Calculated properties

Compound & Case & Functional & Remark & Result \\
\hline
on Ru(10-15), the step Ru(CH3NC(CH3)NCH2)(a) → Ru(a) + CH3NC(CH3)NCH2(a) & - & harmonic transition-state theory on RPBE//rev-vdW-DF2 & the barrier may be too low, as DFT didn't follow the whole path & log10 of the forward rate constant in s⁻¹ (200 °C) 1.2; log10 of the forward rate constant in s⁻¹ (300 °C) 3.2; log10 of the forward rate constant in s⁻¹ (400 °C) 4.6; log10 of the backward rate constant in s⁻¹ (300 °C, per site at unit coverages) 4.2 \\
loss of one O atom from adsorbed MoO2Cl2 to the Mo(110) surface, leaving MoOCl2* and O*, at a boron precoverage of 23.2 atoms per nm² & supercell area of 1.12 nm² & harmonic transition-state theory on RPBE//rev-vdW-DF2 & may be too fast, as any rise to the separated fragments isn't counted & log10 of the forward rate constant in s⁻¹ (200 °C) 8.6; log10 of the forward rate constant in s⁻¹ (300 °C) 9.2; log10 of the forward rate constant in s⁻¹ (400 °C) 9.7; log10 of the reaction probability per collision from the gas (300 °C) -4.9 \\